HSE06 + spin-orbit coupling predicts that holes in LaMgNbO6Sr in I-4, no. 82 has a (S²σ/τ)_max at T = 300 K of 24 ×10¹⁰ W/(m K² s), a (S²σ/τ)_max at T = 600 K of 37 ×10¹⁰ W/(m K² s) and a (S²σ/τ)_max at T = 900 K of 41 ×10¹⁰ W/(m K² s).
HSE06 gives electrons in pyrochlore O7Tb2Ti2 a maximum S²σ/τ at 300 K for abs(S) ≥ 100 μV/K of 7.4 ×10¹⁰ W/(m K² s).
r2SCAN + spin-orbit coupling predicts that holes in HfO3Sr in R-3c, no. 167 has a S (300 K, doping 1e+18 cm⁻³) of 740 uV/K, a S (300 K, doping 1e+19 cm⁻³) of 542 uV/K, a S (300 K, doping 1e+20 cm⁻³) of 354 uV/K and a S (300 K, doping 1e+21 cm⁻³) of 186 uV/K.
r²SCAN predicts that Cu6MnSe8Ta in F-43m, no. 216 (at a temperature of 300 K) has a 50% quantile of the κ_L-weighted phonon frequency distribution of 30 cm⁻¹ and a 90% quantile of the κ_L-weighted phonon frequency distribution of 49 cm⁻¹.
HSE06 + spin-orbit coupling predicts that In8As7P in F-43m has a S_undoped(300 K) with DOS scattering of -742 uV/K, a S_undoped(600 K) with DOS scattering of -348 uV/K and a S_undoped(900 K) with DOS scattering of -219 uV/K.
r²SCAN gives FeSi-type RhSn a root-mean-square displacement of Rh along one axis at 0 K of 0.037 Å and a root-mean-square displacement of Sn along one axis at 0 K of 0.034 Å.
r2SCAN+U predicts that Ba2NiO6W in Fm-3m, no. 225 has a root-mean-square displacement of Ba along one axis at 298 K of 0.074 Å, a root-mean-square displacement of Ni along one axis at 298 K of 0.067 Å, a root-mean-square displacement of W along one axis at 298 K of 0.054 Å and a root-mean-square displacement of O along one axis at 298 K of 0.080 Å.
r2SCAN + spin-orbit coupling predicts that holes in TaNiB2 in Pnma (remark: The undoped crystal's own electrons and holes change the coefficient by 10 μV/K or more up to 10²¹ per cm³ at 300 K, up to 10²¹ at 600 K and up to 10²¹ at 900 K, and the second set's often at heavier doping and lower temperature too. Those values hang on the overlap, and on giving electrons and holes the same relaxation time. r2SCAN can close a real gap. HSE06 gives these bands no gap) has a (S²σ/τ)_max at T = 300 K of 0.11 ×10¹⁰ W/(m K² s), a (S²σ/τ)_max at T = 600 K of 0.39 ×10¹⁰ W/(m K² s) and a (S²σ/τ)_max at T = 900 K of 0.27 ×10¹⁰ W/(m K² s).
r²SCAN predicts that sodalite-type ClGa3Li4O12Si3 (at a temperature of 300 K) has a lattice thermal conductivity κ_L of 7.8 W/m·K, an isotopically pure κ_ph of 7.9 W/m·K, a lattice contribution to the thermal conductivity with 100 nm grains of 4.0 W/m·K, a lattice component of thermal diffusivity of 3.7 mm²/s, a volumetric heat capacity at constant volume of 2.13 MJ/(m³ K) and a heat-capacity-weighted anharmonic linewidth-to-frequency ratio in percent of 1.8.
r²SCAN predicts that alpha-Al2O3 (at a temperature of 600 K) has a 50% quantile of the κ_L-weighted phonon frequency distribution of 187 cm⁻¹ and a 90% quantile of the κ_L-weighted phonon frequency distribution of 468 cm⁻¹.
r2SCAN+rVV10 and r2SCAN predicts that CH5FO4PSc in P2_12_12_1, no. 19 has a maximum TSM electromechanical coupling k² of 1.2 %, a largest effective transverse piezoelectric coefficient of a clamped film of 0.14 C/m² and a (e_31,f²/ε)_max of 0.38 GPa.
PBEsol on HSE06 bands gives electrons in 1T-SnSe2 in P-3m1 a carrier drift mobility (300 K) of 92 cm2/V·s, a weighted carrier mobility at 300 K of 130 cm2/V·s, a carrier diffusion coefficient at 300 K of 2.4 cm²/s, a carrier momentum relaxation time τ_m at T = 300 K of 18 fs, a relative contribution of the acoustic branches to electrical resistivity (nearest 5%) of 10 and a conductivity effective mass at 300 K of 0.35 m_0.